formula; case; method; reacting Mo-F distance at the transition state [Å]; reacting Mo-W distance at the transition state [Å]; reacting F-W distance at the transition state [Å]
clean (110) surface of tungsten; "reaction MoF6 → MoF5* + F* at a full inhibitor layer of butanal (bound by butanal → C4H7O* + ½ H2; 4.0 per nm²), less one molecule per cell,, 1.48 nm² supercell"; r²SCAN+rVV10; 2.48; 3.77; 3.09